DFT results

| compound | symmetry | case | functional | remark | result |
|---|---|---|---|---|---|
| trigonal Bi<sub>5</sub>SbTe<sub>9</sub> | P3m1 | - | LDA | - | calculated largest energy gap near the Fermi level 0.293 eV; calculated E<sub>LUMO</sub> − E<sub>HOMO</sub> 0.293 eV |
| (11-20) rhombohedral SnSi<sub>3</sub>CGe<sub>3</sub> surface | R3m | t<sub>film</sub> = 7.6 Å | HISS | - | calculated minimum vertical band gap 0.658 eV |
| stannite-type ZnCu<sub>2</sub>SiTe<sub>4</sub> | - | Cu-site Re, substitution level 1/10 | r²SCAN | doubtful: the moment doesn't fit the electron count, so bands are partly filled on this k-mesh | total magnetization of the cell 1.5 μB; largest atomic spin magnetic moment 0.774 μB |
| Ti2VSi2Ge | Cmmm | (010) surface, 12.8 Å film | r²SCAN | - | N(E) within ~0.2 eV of E<sub>F</sub> 0.573 states/eV per atom |
| monoclinic Gd<sub>5</sub>Se<sub>2</sub>O<sub>10</sub>Br<sub>3</sub> | C2/m | Se-site In, substitution level 1/4 | GGA-PBEsol | - | largest atomic spin magnetic moment 6.856 μB |
| (110) tetragonal CoRuZrSc surface | P4mm | t<sub>film</sub> = 6.7 Å | r²SCAN | doubtful | largest atomic spin magnetic moment 1.339 μB |
| (100) tetragonal Ni<sub>5</sub>Pt<sub>4</sub> surface | I4/mmm | t<sub>film</sub> = 11.7 Å | GGA-PBEsol | - | calculated E<sub>gap</sub> 0.00 eV |
| (10-10) trigonal Mo<sub>2</sub>FeKO<sub>8</sub> surface | P-3m1 | t<sub>film</sub> = 4.9 Å | GGA-PBEsol | - | largest atomic spin magnetic moment 1.043 μB |